We ran r2SCAN-D4//ωB97X-D3(BJ) on the gas-phase dissociative ionization e⁻ + Ta(NtBu)Br3 → Ta(NtBu)Br2 + Br⁺ + 2 e⁻ (remark: not checked against measurements) and found that its reaction threshold energy from thermochemistry at 0 K is 16.13 eV.

When the IrF2 + O⁺ + 2e⁻ channel in the electron ionization of gas-phase IrOF2 is calculated with r2SCAN-D4//ωB97X-D3(BJ) (remark: not checked against measurements; includes a large, rough spin-orbit shift), the reaction threshold energy from thermochemistry at 0 K is 18.54 eV.

We ran PBE0-D3(BJ)//ωB97X-D3(BJ) on the gas-phase DEA reaction CF3CH2OH + e⁻ → OCH2CF3⁻ + H (parent molecule: 2,2,2-trifluoroethanol) (remark: not checked against measurements) and found that its reaction threshold energy from thermochemistry at 0 K is 1.98 eV.

When the gas-phase dissociative ionization e⁻ + Ir(CO)(NO) → Ir(NO) + CO⁺ + 2 e⁻ is calculated with r2SCAN-D4//ωB97X-D3(BJ) (remark: not checked against measurements), the reaction threshold energy from thermochemistry at 0 K is 16.82 eV.

When the gas-phase dissociative electron attachment e⁻ + HfPhCl3 → HfPhCl2 + Cl⁻ is calculated with B2GP-PLYP-D3(BJ)//ωB97X-D3(BJ) (remark: not checked against measurements), the reaction threshold energy from thermochemistry at 0 K is 1.93 eV.

When the gas-phase dissociative electron attachment e⁻ + Si(NMe2)2(OMe) → Si(NMe2)2 + OCH3⁻ is calculated with B2GP-PLYP-D3(BJ)//ωB97X-D3(BJ) (remark: not checked against measurements), the reaction threshold energy from thermochemistry at 0 K is 1.44 eV.

When electron-impact ion-pair formation from gas-phase NbF5(AsH3) producing NbF5⁻ and AsH3⁺ is calculated with B2GP-PLYP-D3(BJ)//ωB97X-D3(BJ) (remark: not checked against measurements), the reaction threshold energy from thermochemistry at 0 K is 8.28 eV.

We ran ωB97M-V//ωB97X-D3(BJ) on the formation of the ZnH⁺/SiH3⁻ ion pair in electron collisions with free ZnH(SiH3) molecules (remark: not checked against measurements) and found that its reaction threshold energy from thermochemistry at 0 K is 9.35 eV.

When the gas-phase dissociative ionization e⁻ + MgMe(OH) → MgMe⁺ + OH + 2 e⁻ is calculated with CCSD(T)//ωB97X-D3(BJ) (remark: not checked against measurements), the reaction threshold energy from thermochemistry at 0 K is 11.42 eV.

When the gas-phase dissociative ionization e⁻ + Zn(OH)(iPr-amd) → Zn(iPr-amd) + OH⁺ + 2 e⁻ (iPr-amd: N,N'-diisopropylacetamidinato) is calculated with r2SCAN-D4//ωB97X-D3(BJ) (remark: not checked against measurements), the reaction threshold energy from thermochemistry at 0 K is 17.14 eV.

When the gas-phase ion-pair formation e⁻ + AlMe2Br → AlMe2⁺ + Br⁻ + e⁻ is calculated with B2GP-PLYP-D3(BJ)//ωB97X-D3(BJ) (remark: not checked against measurements), the reaction threshold energy from thermochemistry at 0 K is 7.41 eV.

When the reaction ReOCl3(g) + e⁻ → ReCl3⁺(g) + O(g) + 2e⁻ is calculated with ωB97M-V//ωB97X-D3(BJ) (remark: not checked against measurements), the reaction threshold energy from thermochemistry at 0 K is 14.47 eV.

We ran B2GP-PLYP-D3(BJ)//ωB97X-D3(BJ) on the gas-phase dissociative electron attachment e⁻ + BMe2(NSi2H6) → BMe(NSi2H6)⁻ (rearranged) + CH3 (remark: not checked against measurements) and found that its reaction threshold energy from thermochemistry at 0 K is 2.26 eV.

When the polar dissociation of an isolated SnHCl2 molecule to SnCl2⁺ and H⁻ by electron impact is calculated with CCSD(T)//ωB97X-D3(BJ) (remark: not checked against measurements), the reaction threshold energy from thermochemistry at 0 K is 10.28 eV.

We ran PBE0-D3(BJ)//ωB97X-D3(BJ) on the polar dissociation of an isolated SiCl3(NiPr2) molecule to SiCl2(NiPr2)⁺ and Cl⁻ by electron impact (remark: not checked against measurements) and found that its reaction threshold energy from thermochemistry at 0 K is 7.57 eV.

When the gas-phase dissociative electron attachment e⁻ + SnH3(OSiMe3) → SnH3⁻ + OSiMe3 is calculated with ωB97M-V//ωB97X-D3(BJ) (remark: not checked against measurements), the reaction threshold energy from thermochemistry at 0 K is 2.17 eV.

We ran CCSD(T)//ωB97X-D3(BJ) on the WI + I⁺ + 2e⁻ channel in the electron ionization of gas-phase WI2 (remark: not checked against measurements; includes a large, rough spin-orbit shift) and found that its reaction threshold energy from thermochemistry at 0 K is 13.40 eV.

When the gas-phase dissociative ionization e⁻ + GeH2MeCl → GeH2Me + Cl⁺ + 2 e⁻ is calculated with ωB97M-V//ωB97X-D3(BJ) (remark: not checked against measurements), the reaction threshold energy from thermochemistry at 0 K is 17.23 eV.

When the gas-phase dissociative ionization e⁻ + WCl2(OH) → WCl(OH) + Cl⁺ + 2 e⁻ is calculated with B2GP-PLYP-D3(BJ)//ωB97X-D3(BJ) (remark: not checked against measurements; a ground state's spin is unsure), the reaction threshold energy from thermochemistry at 0 K is 17.11 eV.

We ran ωB97M-V//ωB97X-D3(BJ) on electron-impact dissociative attachment of BClBr gas forming BCl and Br⁻ (remark: not checked against measurements) and found that its reaction threshold energy from thermochemistry at 0 K is -0.71 eV.

When the gas-phase dissociative ionization e⁻ + IrCp2 → IrCp + Cp⁺ + 2 e⁻ is calculated with r2SCAN-D4//ωB97X-D3(BJ) (remark: not checked against measurements), the reaction threshold energy from thermochemistry at 0 K is 12.62 eV.

We ran r2SCAN-D4//ωB97X-D3(BJ) on electron-impact dissociative attachment of GeCl4 gas forming GeCl3 and Cl⁻ (remark: not checked against measurements) and found that its reaction threshold energy from thermochemistry at 0 K is 0.11 eV.

When the H⁻ + CHF2CHCF3⁺ (rearranged) ion-pair channel of gas-phase CF3CH2CHF2 under electron impact (parent molecule: 1,1,1,3,3-pentafluoropropane) is calculated with B2GP-PLYP-D3(BJ)//ωB97X-D3(BJ) (remark: not checked against measurements), the reaction threshold energy from thermochemistry at 0 K is 12.96 eV.

We ran PBE0-D3(BJ)//ωB97X-D3(BJ) on the gas-phase dissociative ionization e⁻ + Re(O)Me → ReO⁺ + CH3 + 2 e⁻ (remark: not checked against measurements; a ground state's spin is unsure) and found that its reaction threshold energy from thermochemistry at 0 K is 11.71 eV.